First-principles data

| compound | case | theory | remark | result |
|---|---|---|---|---|
| oxygen vacancy (V_O) in amorphous indium gallium zinc oxide with In:Ga:Zn = 5:1:3 | realization no. 6 of the 168-atom cell, electron chemical potential at the CBM, atomic reference ½O2 | HSE06 | a learned potential made the glass; not checked against measurements | formation energy at the most stable site (charge +2) 1.27 eV; formation energy at the most stable site (charge 0) 2.51 eV |
| interstitial H in amorphous In-Ga-Zn-O with an In:Ga:Zn atomic ratio of 1:4:1 | realization no. 1 of the 174-atom cell, electron chemical potential at the CBM, atomic reference ½H2 | HSE06 | a learned potential made the glass; not checked against measurements | formation energy at the most stable site (charge +1) -0.64 eV; formation energy at the most stable site (charge -1, counting only the hydride at -1) -0.04 eV |